Calculated properties

When B2 TiAl [Pm-3m] is calculated with DFT-PBE, the mean atomic volume is 16.2 A^3/atom. When Ta3W2Pt5 [P4/mmm] is calculated with DFT-PBEsol, the theoretical density is 20.09 g/cm^3, the mean nearest-neighbour distance is 2.763 angstrom, the a-axis lattice constant is 2.763 angstrom, the c lattice constant is 20.42 angstrom and the average nearest-neighbor distance at the 12-coordinate Pt site is 2.805 angstrom. When Ca2ZrPtO6 [C2/m] is calculated with DFT-PBEsol, the mean atomic volume is 11.9 A^3/atom. When SnSi3 [P-4m2] (-3% biaxial strain in the (001) plane) is calculated with DFT (LDA), the mean atomic volume is 22.0 A^3/atom.